Calculated properties

With hybrid DFT (HSE06), we obtain for an O vacancy holding one H in amorphous InGaZnO4 of low density (5.24 g/cm³) (mean over 4 sites with 2 Ga + 1 Zn around the site) (remark: a learned potential made the glass; not checked against measurements) a lowest elementary-step migration energy of metal-bound H to another metal, charge +1 of 1.33 eV. With HISS, we obtain for interstitial H in amorphous Ga-Zn oxide (Ga:Zn = 2:1) (mean over sites) (remark: a learned potential made the glass; not checked against measurements; in r2SCAN it would probably ionise first at some sites) a lowest elementary-step migration energy of metal-bound H to another metal, charge -1 of 0.89 eV. With DD-PBE0, we obtain for an O vacancy binding two H atoms in amorphous Ga-Zn-O (Ga:Zn = 1:2) (mean across sites) (remark: a learned potential made the glass; not checked against measurements) a lowest elementary-step migration energy of metal-bound H to another metal, charge 0 of 0.66 eV, a lowest single-step Ea (2 M–H → M–H + O–H, q = 0) of 1.60 eV and a lowest single-step barrier for H2 formation from two metal-bound H atoms in charge state 0 of 1.64 eV. Calculations on an interstitial H2 molecule in amorphous In-Ga-Zn oxide (In:Ga:Zn = 2:1:3) (mean over sites beside voids) with hybrid DFT (HSE06) (remark: a learned potential made the glass; not checked against measurements) yield a lowest single-hop barrier for H2 dissociation into a metal-bound H and a hydroxyl in charge state 0 of 0.50 eV and a lowest single-jump migration energy Em of H2 (charge 0) of 1.03 eV. With DD-PBE0, we obtain for an O vacancy binding two H atoms in amorphous In-Zn-O (In:Zn = 1:5) (mean across sites) (remark: a learned potential made the glass; not checked against measurements; in r2SCAN it would probably ionise first at some sites; a larger cell would probably lower r2SCAN's barrier at most sites) a lowest single-step barrier for H2 formation from two metal-bound H atoms in charge state 0 of 1.42 eV. Calculations on hydrogen interstitial (H_i) in amorphous In-Zn oxide with In:Zn = 1:3 (mean over 4 sites with 1×In + 2×Zn around each) with hybrid DFT (HSE06) (remark: a learned potential made the glass; not checked against measurements; in r2SCAN it would probably ionise first at some sites; a larger cell would probably lower r2SCAN's barrier at some sites) yield a lowest elementary-step migration energy of metal-bound H to another metal, charge -1 of 1.04 eV. Calculations on H_i in a-In-Ga-Zn-O (In:Ga:Zn = 3:1:2) (mean across sites) with HSE06 (relaxed in HSE06) (remark: a learned potential made the glass; not checked against measurements; in r2SCAN it would probably ionise first at some sites) yield a lowest elementary-step migration energy of metal-bound H to another metal, charge -1 of 0.83 eV. With hybrid DFT (HSE06), we obtain for vacant O site in amorphous Ga–Zn oxide (Ga:Zn = 1:1) (O site with 1 Ga + 2 Zn neighbours, averaged over 4 sites) (remark: a learned potential made the glass; not checked against measurements) a lowest single-hop vacancy migration barrier, charge +2 of 0.73 eV. Calculations on hydrogen interstitial (H_i) in amorphous In-Zn oxide with In:Zn = 1:2 (mean over 4 sites with 2 In around the hydroxyl's O) with hybrid DFT (HSE06) (remark: a learned potential made the glass; not checked against measurements) yield a smallest single-jump barrier for the proton to move to another O, charge +1 of 1.03 eV. Calculations on vacant O site in amorphous In–Ga oxide (In:Ga = 1:2) (mean across sites) with HISS (remark: a learned potential made the glass; not checked against measurements) yield a lowest single-hop vacancy migration barrier, charge +2 of 0.79 eV. With hybrid DFT (HSE06), we obtain for an O vacancy in amorphous In-Ga-Zn oxide (In:Ga:Zn = 1:4:1) (mean over 7 sites with 2 Ga + 1 Zn around the O site) (remark: a learned potential made the glass; not checked against measurements) a lowest single-hop vacancy migration barrier, charge +2 of 1.03 eV. With hybrid DFT (HSE06), we obtain for a-In2O3:H_i (mean across sites) (remark: a learned potential made the glass; not checked against measurements; in r2SCAN it would probably ionise first at some sites; a larger cell would probably lower r2SCAN's barrier at some sites) a lowest elementary-step migration energy of metal-bound H to another metal, charge -1 of 0.76 eV. Calculations on interstitial H in amorphous In-Ga oxide (In:Ga = 2:1) (mean over 3 sites with 1 In around the site) with hybrid DFT (HSE06) (remark: a learned potential made the glass; not checked against measurements; in r2SCAN it would probably ionise first at some sites) yield a lowest elementary-step migration energy of metal-bound H to another metal, charge -1 of 0.64 eV. With HISS, we obtain for H_i in a-In-Ga-Zn-O (In:Ga:Zn = 1:1:4) (mean across sites) (remark: a learned potential made the glass; not checked against measurements; in r2SCAN it would probably ionise first at some sites) a lowest elementary-step migration energy of metal-bound H to another metal, charge -1 of 0.77 eV. Calculations on H_O (one H on an O site) in amorphous In-Ga-Zn oxide with In:Ga:Zn = 10:1:1 (mean across sites) with HSE06 (relaxed in HSE06) (remark: a learned potential made the glass; not checked against measurements; in r2SCAN it would probably ionise first at some sites) yield a lowest single-hop barrier from metal-bound H to hydroxyl, charge state +1 of 1.11 eV. With hybrid DFT (HSE06), we obtain for H_i in a-In-Ga-Zn-O (In:Ga:Zn = 1:2:1) (mean of 3 sites, metal coordination of the hydroxyl O: 2 In + 1 Zn) (remark: a learned potential made the glass; not checked against measurements) a smallest single-jump barrier for the proton to move to another O, charge +1 of 0.95 eV.